HSE06 at r2SCAN's lattice run on silicon-I, H at an interstitial site adjacent to a substitutional C dopant, charge 0, C3v symmetry, local vibrational mode: the highest of 4, mainly a stretch of C-H finished: harmonic wavenumber (64-site cell, one k-point) = 2673 cm-1
r2SCAN+rVV10 run on amorphous SiO2 with 4.1 OH per nm², band of the Si-O stretch of OH bonded to Si (mixed with the motion of the slab's own bonds; the lower in wavenumber of 2 such; one mode per cell) at the reacting site before the step O-H* + SiCl4 → O-SiCl3* + HCl, 1.5 nm² cell (remark: such values missed their lab check in r2SCAN+rVV10; one small patch, and a learned potential made the glass; less sure, as it couples to atoms that were held) finished: harmonic wavenumber = 924 cm-1, harmonic wavenumber with D in place of H = 907 cm-1